Within r²SCAN, Mn2N (space group Cmcm) is found to have an elastic constant C11 of 281 GPa, an elastic constant C12 of 56.8 GPa, an elastic constant C13 of 28.8 GPa, an elastic constant C22 of 262 GPa, an elastic constant C23 of 16.7 GPa and an elastic constant C33 of 306 GPa.